First-principles data

We ran r2SCAN meta-GGA on Ag1 Se1 (Fm-3m, cubic) and found that its magnetic moment is 0.00 Bohr magnetons per atom.

We ran r2SCAN+rVV10 on chalcopyrite MgSnAs2 (I-42d) and found that its magnetic moment is 0.00 Bohr magnetons per atom.

When Hg2 N3 Pb1 Zr4 (P-3m1, trigonal) is calculated with r2SCAN meta-GGA, the magnetic moment is 0.00 Bohr magnetons per atom.

When Cd1 Cl4 Na2 (Pbam, orthorhombic) is calculated with r2SCAN+rVV10, the magnetic moment is 0.00 Bohr magnetons per atom.

We ran r2SCAN+rVV10 on Na2 Se2 Sn1 (Pnma, orthorhombic) and found that its magnetic moment is 0.00 Bohr magnetons per atom.

We ran r2SCAN+rVV10 on 1T-ZrTe2 and found that its magnetic moment is 0.00 Bohr magnetons per atom.

We ran r2SCAN meta-GGA on Ru2B (P63/mmc) and found that its magnetic moment is 0.00 Bohr magnetons per atom.

We ran r2SCAN+rVV10 on Na1 P2 Rh1 Ru1 (I-4m2, tetragonal) and found that its magnetic moment is 0.00 Bohr magnetons per atom.